DFT results

With HSEsol, we obtain for orthorhombic Sn16Ti7TeO48 [Cmmm, no. 65] a ΔHf of -2.1 eV/atom.
Calculations on NOF [P212121] with HSE06 hybrid DFT yield a calculated band gap Eg of 4.9 eV.
With r2SCAN meta-GGA, we obtain for rhombohedral PbSr2Li6O6 [R-3, no. 148] a theoretical density of 4.79 g cm⁻³, a ΔE vs. competing phases of 90 meV atom⁻¹ and a cohesive energy per atom of 4.25 eV/atom.
Calculations on Ca2SnO4 [Pbam] with HSEsol yield a net magnetization of 0.0 Bohr magnetons per atom.
With r2SCAN meta-GGA, we obtain for monoclinic Ga3RuDy3(20-1) surface [C2/m, no. 12] a surface energy γ of 0.9 J m⁻².
Calculations on rhombohedral Zr2LiN3 [R3m, no. 160] with r2SCAN meta-GGA yield a ΔHf of -1.6 eV/atom.
With r2SCAN meta-GGA, we obtain for rhombohedral Ru12Re4Si16H [R3, no. 146] (spin-paired calculation) a cell volume per atom of 13 Å³ per atom.
Calculations on tetragonal Li4RbCs4Te4 [I4/mmm, no. 139] with r2SCAN+rVV10 yield a cell volume per atom of 38 Å³ per atom.
With the study of adsorption in HSE06+D4 (starting from r2SCAN+rVV10's structures), we obtain for tetragonal Zn2CdMg2Te5(1110) surface [I-4m2, no. 119] a ΔE_O* (HSE06+D4) of 0.96 eV, a ΔE_S* (HSE06+D4) of 0.16 eV and a ΔE_O* − ΔE_S* at the HSE06-D4 level of 0.80 eV.
Calculations on ScNi3Cu2 [P213] with r2SCAN meta-GGA (remark: the magnetic order is undecided) yield a net magnetization of 0.1 Bohr magnetons per atom.
Calculations on Ti2AgC [R-3m] with r2SCAN meta-GGA yield a theoretical density of 6.27 g cm⁻³, a ΔE vs. competing phases of 31 meV atom⁻¹, a cohesive energy per atom of 5.51 eV/atom and an electronic density of states at the Fermi level N(EF) of 0.48 per eV per atom.
With r2SCAN meta-GGA, we obtain for orthorhombic Ir2Mn3Sb3 [Imm2, no. 44] a rigidity modulus of 33 GPa and a Young's modulus E of 89 GPa.
Calculations on CO2 [R-3c] with r2SCAN+rVV10 yield a rigidity modulus of 5 GPa and a Young's modulus E of 12 GPa. In experiments on CO2 (solid, Pa-3), the Young's modulus is 13.12 GPa (80 K).
Calculations on monoclinic Zn2SbN3(001) surface [C2/m, no. 12] with r2SCAN+rVV10 yield a surface energy γ of 1.6 J m⁻².
With r2SCAN meta-GGA, we obtain for spinel Zr3N4 an ε_elec from r2SCAN of 8.93.
Calculations on trigonal Ag3Y2LaF12 [P3, no. 143] with r2SCAN meta-GGA yield a cell volume per atom of 13 Å³ per atom.
With r2SCAN+U, we obtain for orthorhombic CuO2 [Pbca, no. 61] a calculated smallest direct band-gap energy Eg,dir of 1.14 eV.
Calculations on rhombohedral Ta3C2Sb2 [R-3m, no. 166] with r2SCAN meta-GGA yield a theoretical density of 10.93 g cm⁻³, a ΔE vs. competing phases of 89 meV atom⁻¹, a cohesive energy per atom of 6.73 eV/atom and an electronic density of states at the Fermi level N(EF) of 0.37 per eV per atom.
With r2SCAN+rVV10, we obtain for Na5WSbSe8 [P-4] a cell volume per atom of 27 Å³ per atom.
With r2SCAN meta-GGA, we obtain for monoclinic TiHf2O6 [P2_1/c, no. 14] a self-trapped electron level depth of 1.64 eV, an electron self-trapping energy of 0.74 eV and an electron self-trapping energy at a metal or metalloid site of 0.74 eV.
Calculations on rhombohedral Sn4Ta3Ti6C6(0001) surface [R-3m, no. 166] with r2SCAN meta-GGA yield a surface energy γ of 0.4 J m⁻².
Calculations on SrSi4O9 [C2] with r2SCAN meta-GGA yield a net magnetization of 0.0 Bohr magnetons per atom.
With r2SCAN+rVV10, we obtain for CsCl-type TlLa(321) surface a work function φ of 3.1 eV.
Calculations on Zr2N2Po [Pnma] with HSE06 hybrid DFT yield a calculated smallest direct band-gap energy Eg,dir of 1.20 eV and a calculated band gap in the presence of spin-orbit coupling of 0.53 eV.
With r2SCAN meta-GGA, we obtain for the (114) surface of TlAg2Se2 [I4/mmm] (slab: large) an E_ads of COOH (r2SCAN) of -0.15 eV, an E_ads of HCOO (r2SCAN) of -0.44 eV and a COOH adsorption energy minus HCOO adsorption energy with the r2SCAN meta-GGA functional of 0.29 eV.
Calculations on tetragonal Hg2Rh3Sc2 [P4/mmm, no. 123] with r2SCAN meta-GGA yield a net magnetization of 0.0 Bohr magnetons per atom.
Calculations on monoclinic ZnCdMgS3 [Cc, no. 9] with r2SCAN+rVV10 yield a calculated band gap Eg of 2.7 eV.
With HSE06 hybrid DFT, we obtain for Sc4Hf3O12 [P-1] a calculated band gap Eg of 6.0 eV.
Calculations on Sr2BeWO6 [Fm-3m] with r2SCAN meta-GGA yield a calculated band gap Eg of 3.1 eV.
Calculations on cubic Ag3BF4Te [P-43m, no. 215] with r2SCAN+rVV10 yield a cell volume per atom of 18 Å³ per atom.
Calculations on hexagonal Ni3GeTe2 [P6_3/mmc, no. 194] with DFT (PBEsol) yield a ΔHf of -0.3 eV/atom.
With r2SCAN+D4, we obtain for tetragonal Ta4SeS [P4mm, no. 99] a theoretical density of 12.78 g cm⁻³, a ΔE vs. competing phases of 33 meV atom⁻¹ and an electronic density of states at the Fermi level N(EF) of 0.59 per eV per atom.